Calculated properties

- Sn$_{3}$TeSe$_{8}$ (R$\bar{3}$m, no. 166): r²SCAN+rVV10 absorption of a small sphere in water (400 to 700 nm) 5.8 μm²/μm³, absorption of a small sphere in water (700 to 1350 nm) 2.0 μm²/μm³
- Na$_{2}$LiY$_{3}$Se$_{6}$ (C2/m, no. 12): r²SCAN+rVV10 electron density of states mass 1.3 m_e, effective density of conduction states at 300 K 3.7e+19 per cm³, distance to the next conduction band 0.43 eV, hole mass 0.94 m_e, hole density of states mass 2.0 m_e, effective density of valence states at 300 K 7.2e+19 per cm³
- Lu2Te4O11 (C2/c): r²SCAN electron density of states mass 6.0 m_e, effective density of conduction states at 300 K 3.7e+20 per cm³, distance to the next conduction band 0.00 eV, hole mass 2.6 m_e, hole density of states mass 3.0 m_e, effective density of valence states at 300 K 1.3e+20 per cm³
- Sc$_{3}$RuIn$_{3}$Ge$_{2}$ (P$\bar{6}$2m, no. 189): r²SCAN reflectance (450 nm) 53 %, reflectance (550 nm) 51 %, reflectance (633 nm) 47 %, reflectance (650 nm) 47 %
- VMoP (Pnma, no. 62): r²SCAN nearest neighbours (V–P) 2.32 Å, nearest neighbours (Mo–P) 2.50 Å
- Co$_{2}$Ir (Pnma, no. 62): r²SCAN plasma frequency 5.20 eV, rms Fermi velocity 3.79 ×10⁵ m/s, resistivity times mean free path 7.91 ×10⁻¹⁶ Ω m², lowest plasma frequency 5.10 eV, highest plasma frequency 5.32 eV, resistivity times mean free path along best axis 7.04 ×10⁻¹⁶ Ω m²
- CsRbPtH$_{2}$ (R3m, no. 160): r²SCAN+rVV10 quadrupole coupling size (Rb) 6.46 MHz, highest NQR line (Rb) 3.23 MHz
- K$_{4}$SnSb$_{2}$F$_{14}$ (P$\bar{1}$, no. 2), Sb-121 Mossbauer data: r²SCAN isomer shift against InSb (Sb) -5.67 mm/s, quadrupole coupling (Sb) 14.84 mm/s, field gradient Vzz (Sb) -33.8 ×10²¹ V/m², field gradient's asymmetry (Sb) 0.34
- MnP$_{2}$S$_{6}$ (C2, no. 5): r²SCAN+rVV10 Neel temperature 96 K, mean field temperature 169 K, Curie Weiss temperature 164 K, magnon bandwidth 43 meV
- KNaSmTaO$_{5}$ (P4/nmm, no. 129): r²SCAN shifted to the HSE06 gap refractive index at long wavelengths 1.83, electronic permittivity 3.34, refractive index at 589 nm 1.85, birefringence at long wavelengths 0.008, birefringence at 589 nm 0.010, Abbe number 44
- Cs4Mg3F10 (Cmce): r²SCAN shifted to the HSE06 gap onset of direct absorption at 1 per μm 8.74 eV, calculated onset above band gap 0.20 eV, onset of direct absorption at 10 per μm 9.55 eV, direct absorption at 589 nm 0.00 per μm, efficiency of an ideal solar cell 0.5 μm thick by direct absorption 0.0 %
- Ag$_{4}$In$_{3}$Sn (Pmm2, no. 25): r²SCAN mean Bader basin volume (Ag) 20.5 Å³, mean Bader basin volume (In) 21.7 Å³, mean Bader basin volume (Sn) 23.7 Å³
- Tl$_{3}$CrBr$_{6}$ (P2$_{1}$/c, no. 14): r²SCAN+U+rVV10 hole mass (along b) 0.63 m_e, hole mass (at 2° from the normal to the bc plane) 1.1 m_e, hole mass (at 2° from c) 1.7 m_e
- Sc$_{3}$Co$_{2}$Pt (P4/mmm, no. 123): r²SCAN+SOC orbital moments (spins along c, Co) 0.040 μB, orbital moments (spins along c, Pt) 0.001 μB, orbital moments (spins along a, Co) 0.043 μB, orbital moments (spins along a, Pt) 0.021 μB
- Ti$_{3}$CoIr$_{2}$ (P4/mmm, no. 123): r²SCAN states at Fermi level with spin-orbit coupling 0.70 per eV per atom, cohesive energy with spin-orbit coupling 5.98 eV/atom
- Y$_{4}$SbAs$_{2}$P (P2/m, no. 10): r²SCAN+rVV10 elastic constant (C46) 19.8 GPa